* orthorhombic MgZnO2 (Pmc2₁) doped with Mo at 3.12% of the Mg sites, i.e. 6.6×10²⁰ Mo per cm³, ordered alloy, periodic array of neutral dopants, at the undoped r2SCAN lattice, site symmetry 1, no spin-orbit coupling: LAK on r2SCAN geometries (remark: not checked against measurements; another form is close in energy, and other methods may prefer it) Ē_d,maj − E_V of the lowest Mo d level in the CB 4.03 eV, E_d,min − E_V for the lowest majority-spin Mo d level in the conduction band 3.99 eV, top of the lowest majority-spin Mo d level in the conduction band above the valence band edge 4.10 eV, lowest majority-spin Mo d-level occupancy in the CB 0.0 %, localization on Mo of the lowest majority-spin Mo d level in the CB 62 %